HSE06 gives Zn4Mg2SeS4Te (space group Cm, no. 8) (remark: doubtful: it includes the strain energy of another functional's geometry) an energy of mixing from Mg2Zn4Se5Te and Mg2Zn4S5Te in the Cm structure of -7.593 meV/atom. OFR2 gives Zn4Mg2Se2S3Te (space group Cm, no. 8) (remark: doubtful: it includes the strain energy of another functional's geometry) an energy of mixing from Mg2Zn4Se5Te and Mg2Zn4S5Te in the Cm structure of -1.470 meV/atom. OFR2 gives Mg2Zn4Se4STe (space group Cm) (remark: doubtful: it includes the strain energy of another functional's geometry) an energy of mixing from Mg2Zn4Se5Te and Mg2Zn4S5Te in the Cm structure of 3.702 meV/atom.